Formula, System, Method, Remark, "Change in ionization potential relative to the bare film (from the bulk VBM, averaged over both surfaces) [eV]"
free-standing (010) slab of monoclinic (P21/c) Hf0.5Zr0.5O2 with 6 cation layers, "alternating Hf and Zr planes, 4 H2O adsorbed per 27 Å² cell on each surface", one-shot HSE06 on r²SCAN+rVV10 orbitals and geometries, not checked against measurements; some molecules are loosely bound and turn easily; sensitive to the arrangement of H, -1.93
free-standing (011) slab of monoclinic (P21/c) HfO2 with 8 cation layers, each surface carrying 3 added NH3 per 37 Å², one-shot HSE06 on r²SCAN+rVV10 orbitals and geometries, not checked against measurements; sensitive to the arrangement of H, -2.00
isolated slab with 6 metal-atom layers built from bulk ferroelectric Pca21 ZrO2 in the (010) orientation, "bulk P along [001], NH-substituted surfaces (2 O replaced per 27 Å² on each)", one-shot HSE06 on r²SCAN+rVV10 orbitals and geometries, not checked against measurements; sensitive to the arrangement of H, -1.46